Simulation summary

* ScAgSO5 (C2/c): r2SCAN+D3(BJ)-ATM effective mass of electrons 0.60 m₀
* Ga2Cs2As2O (C2/m): GGA-PBEsol effective mass of electrons 0.27 m₀
* Sr2HfSnO6 (C2/m): r2SCAN+D3(BJ)-ATM effective mass of electrons 0.40 m₀
* K3LuBr6 (R3): GGA-PBEsol effective mass of electrons 0.36 m₀
* RuNbAs (F-43m): MS-B86bl effective mass of electrons 0.29 m₀
* ordered InSiTe0.5S2.5 (Cm): BEEF-vdW effective mass of electrons 0.22 m₀
* MgSr4O5 (I4/mmm): MGGAC effective mass of electrons 0.59 m₀
* SrAg2GeS4 (I222): MGGAC effective mass of electrons 0.50 m₀
* CsRb3O4 (C2): GGA-PBEsol effective mass of electrons 1.03 m₀
* Zn2BeHgS4 (R3m): mTASK effective mass of electrons 0.30 m₀
* Pb3ZnTe4 (P-43m): HSE effective mass of electrons 0.23 m₀
* GaSiO3 (P-31m): GGA-PBEsol effective mass of electrons 0.39 m₀
* Ba2AlGeP (P21/m): HLE17 (remark: doubtful: the gap is so narrow that the bands may be inverted) effective mass of electrons 0.82 m₀
* yttrium niobate (YNbO4) (F-43m): vdW-DF3-opt1 effective mass of electrons 0.75 m₀
* B2NP (P3m1): mBJ (remark: doubtful) effective mass of electrons 0.49 m₀
* MgNaTeI (P3m1): r²SCAN effective mass of electrons 0.22 m₀
* Be2Zn3CdSe2S2Te2 (P1): LDA effective mass of electrons 0.14 m₀
* ordered In0.25Ga0.75Sb0.5As0.5 (Amm2): HISS effective mass of electrons 0.05 m₀
* Al2SiS (I-42d): LDA effective mass of electrons 0.34 m₀
* AgSrI2Br (C2): HSE effective mass of electrons 0.28 m₀
* SnNa2Cl4F2 (C2/m): SG4 effective mass of electrons 0.62 m₀
* ordered In0.5Ga0.5P0.75Sb0.25 (Cmm2): MS1 effective mass of electrons 0.06 m₀
* K3Ta2NbO9 (P-3m1): BLYP effective mass of electrons 0.40 m₀
* Al2ScIn3Sb6 (Pmm2): HSE effective mass of electrons 0.35 m₀